Simulation summary

Formula & System & Functional & Remark & ⁶¹Ni isotropic hyperfine coupling constant a_iso [MHz] \\
\hline
Si-I & (Ni_i–Sn_Si) defect complex, charge +1, spin 1/2, about Cs symmetry, nucleus: Ni with 5 Si at 2.26 to 2.38 Å and 1 Sn at 2.52 Å, part of the defect and with the most spin & PBEsol on HSE06 geometries & transition-metal guests' couplings missed their lab check; sensitive to the k-mesh; much of the isotropic part may be the PAW potential's error; the orbital term is left out, and may be large & 10.9 \\
sinoite (Si2N2O) & Ni_Si, charge 0, spin 2, about C1 symmetry, nucleus: Ni with 1 O at 1.77 Å and 3 N at 1.84 to 1.90 Å, part of the defect and with the most spin & r2SCAN on HSE06 geometries & transition-metal guests' couplings missed their lab check; much of the isotropic part may be the PAW potential's error; the orbital term is left out, and may be large & 46.8 \\